Simulation summary

diamond cubic silicon (Fd-3m, No. 227), C_Si–H_i center, in its lowest form at each charge | HSE06 | Ω_rel for q = +1 with E_F at the valence-band maximum -10.0 Å3 | Ω_rel for q = +1 with E_F at the conduction-band minimum -12.8 Å3 | strain derivative of the defect formation energy, dE_f/dε, for biaxial tension in the (001) plane, q = +1, E_F at the VBM 77 meV/% | minimum ∂E_form/∂ε over orientations, uniaxial tension along [110] with lateral relaxation, charge state +1, Fermi level at E_v -7 meV/% | max. dE_f/dε over orientations (uniaxial stress ∥ [110], tensile ε > 0, q = +1, E_F = E_VBM) 78 meV/%
HfO2 (Pca21), Ti on Hf's site next to a vacancy of Hf, in the lowest form on its migration path | HSE06 (remark: a rival form or path lies close; not checked against measurements) | Ω_rel for q = -4 with E_F at the valence-band maximum 8.1 Å3 | Ω_rel for q = -4 with E_F at the conduction-band minimum 2.5 Å3
β-silicon carbide, S_C defect, in its lowest form at each charge | r2SCAN (remark: not checked against measurements) | Ω_rel for q = +2 with E_F at the valence-band maximum 9.8 Å3 | Ω_rel for q = +2 with E_F at the conduction-band minimum 8.9 Å3 | strain derivative of the defect formation energy, dE_f/dε, for biaxial tension in the (001) plane, q = +2, E_F at the VBM -188 meV/% | strain derivative of the defect formation energy under uniaxial tension along [110], charge state +2, Fermi level at the VBM -100 meV/%
wurtzite AlN (P63mc), Zr on Al's site next to a vacancy of N, in its lowest form at each charge | r2SCAN (remark: not checked against measurements) | V_rel (q = 0) 6.4 Å3 | formation energy sensitivity to equibiaxial tensile strain in the (001) plane for the defect with charge 0, ∂E_form/∂ε -170 meV/% | strain derivative of the defect formation energy for uniaxial stress along [100] (tensile strain positive), charge state 0, minimum over defect orientations -96 meV/% | strain sensitivity of the defect formation energy under [100] uniaxial tensile stress, signed maximum over orientations (q = 0) -43 meV/%
monoclinic InGaZnO4 (IGZO) (P2/m, No. 10), Zn_Ga–H_i center, with its cations ordered, in its lowest form at each charge | HSE06 (remark: not checked against measurements) | V_rel (q = 0) 7.1 Å3 | formation energy sensitivity to equibiaxial tensile strain in the (001) plane for the defect with charge 0, ∂E_form/∂ε 1 meV/% | slope of defect formation energy vs. axial tensile strain, uniaxial stress in the [100] direction, q = 0 -4 meV/%
α-aluminum oxide (R-3c, No. 167), Rh_Al defect, in its lowest form at each charge | DD-r2SCAN (remark: not checked against measurements) | Ω_rel for q = +1 with E_F at the valence-band maximum 5.2 Å3 | Ω_rel for q = +1 with E_F at the conduction-band minimum 13.2 Å3
alpha-quartz germania, H_i defect, in the lowest form on its migration path | r2SCAN (remark: a rival form or path lies close; not checked against measurements) | Ω_rel for q = +1 with E_F at the valence-band maximum -1.1 Å3 | Ω_rel for q = +1 with E_F at the conduction-band minimum 5.5 Å3
C54 titanium disilicide, Ge_Ti defect | PBEsol (remark: not checked against measurements) | Ω_rel 5.0 Å3 | formation energy sensitivity to equibiaxial tensile strain in the (001) plane, ∂E_form/∂ε 3 meV/% | strain derivative of the defect formation energy under uniaxial tension along [100] 28 meV/%